Calculated properties

Within PBEsol+DMFT, Ta₂VMoGa₂ [P-4m2] is found to have a largest persistent d-electron local moment in the paramagnet of 0.112 μB, a highest instantaneous on-site magnetic moment of the d electrons of 1.799 μB and a quasiparticle mass renormalization of 1.083.

Within PBEsol+DMFT, Co₂HfSi₂ [Fmmm] is found to have a largest persistent d-electron local moment in the paramagnet of 0.139 μB, a highest instantaneous on-site magnetic moment of the d electrons of 1.347 μB and a quasiparticle mass renormalization of 1.237.

Within PBEsol+DMFT, CuNi2Co [P4/mmm] is found to have a largest persistent d-electron local moment in the paramagnet of 1.522 μB and a highest instantaneous on-site magnetic moment of the d electrons of 1.811 μB.

Ta4Cr3RuN4 [I4mm] was studied in PBEsol+DMFT, where its largest persistent d-electron local moment in the paramagnet equals 0.304 μB, its highest instantaneous on-site magnetic moment of the d electrons equals 1.942 μB and its quasiparticle mass renormalization equals 1.244.

Within PBEsol+DMFT, Zr₂NiAg [Fm-3m] is found to have a largest persistent d-electron local moment in the paramagnet of 0.168 μB, a highest instantaneous on-site magnetic moment of the d electrons of 1.057 μB and a quasiparticle mass renormalization of 1.143.

Within PBEsol+DMFT, Hf₂TaNbC₄ [Cmmm] is found to have a largest persistent d-electron local moment in the paramagnet of 0.065 μB, a highest instantaneous on-site magnetic moment of the d electrons of 1.652 μB and a quasiparticle mass renormalization of 1.024.

Within PBEsol+DMFT, TiSn₂Te₆ [P-31m] is found to have a largest persistent d-electron local moment in the paramagnet of 0.186 μB, a highest instantaneous on-site magnetic moment of the d electrons of 1.540 μB and a quasiparticle mass renormalization of 1.046.

MgNi₂Ga [P4/mmm] was studied in PBEsol+DMFT, where its largest persistent d-electron local moment in the paramagnet equals 0.072 μB, its highest instantaneous on-site magnetic moment of the d electrons equals 0.932 μB and its quasiparticle mass renormalization equals 1.297.

infinite-layer SrCuO₂ [P4/mmm] (biaxially strained by -0.8% in the (001) plane) was studied in PBEsol+DMFT, where its largest persistent d-electron local moment in the paramagnet equals 0.165 μB, its highest instantaneous on-site magnetic moment of the d electrons equals 0.755 μB and its quasiparticle mass renormalization equals 1.630.

Within PBEsol+DMFT, NbMnPt₂ [I4/mmm] (remark: not the ground state) is found to have a largest persistent d-electron local moment in the paramagnet of 3.234 μB and a highest instantaneous on-site magnetic moment of the d electrons of 3.465 μB.

Within PBEsol+DMFT, SrRu2GeP [I4mm] is found to have a largest persistent d-electron local moment in the paramagnet of 0.083 μB, a highest instantaneous on-site magnetic moment of the d electrons of 1.427 μB and a quasiparticle mass renormalization of 1.109.

Within PBEsol+DMFT, PtRh₂Al₄ [Cmmm] is found to have a largest persistent d-electron local moment in the paramagnet of 0.027 μB, a highest instantaneous on-site magnetic moment of the d electrons of 1.109 μB and a quasiparticle mass renormalization of 1.038.